Calculated properties

O vacancy near the interface of SiO2-on-Si(001) (structure model 2), d = 5.2 Å from interface 1 into a-SiO2, local coordination 2 × Si / HSE06 (remark: one site in one model; a metastable level; this method missed its lab check) / defect level (+2/+1) above EV of silicon: 0.50 eV / depth of the (+2/+1) transition level below the Si conduction band edge: 0.63 eV / Et − Ev (+2/+1), a-SiO2: 4.26 eV / (+2/+1) charge transition level below the CBM of amorphous SiO2: 3.21 eV